First-principles data

Q: What does LAK on r2SCAN geometries give for an In atom (bonded to 5 O; 2.30 Å from the defect) at an O vacancy holding one H (charge +1; as H on metal; the missing O was bonded to 1 In and 2 Zn; nearest metals Zn at 1.9 Å, Zn at 2.0 Å, In at 2.3 Å, Zn at 2.8 Å and Zn at 3.1 Å) in amorphous phase of In-Ga-Zn-O with 5:1:6 cation stoichiometry (remark: such values missed their lab check, which had only other elements; a learned potential made the glass; includes a lasting rearrangement of the glass)?
A: The indium-115 quadrupolar coupling C_Q is 294 MHz.

Task: estimate the r2SCAN result for an In atom (neighbours O at 1.99, 2.03, 2.07 and 2.22 Å; nearest metal Ga at 3.00 Å; 2.51 Å from the defect) at an O vacancy (charge +2; the missing O was bonded to 3 In; nearest metals In at 2.2 Å, In at 2.3 Å, In at 2.5 Å, In at 3.4 Å and In at 3.4 Å) in a-InGaO (In:Ga = 2:1) (remark: such values missed their lab check, which had only other elements; a learned potential made the glass).
Answer: indium-115 quadrupolar coupling C_Q 473 MHz and asymmetry parameter η of the electric field gradient tensor 0.35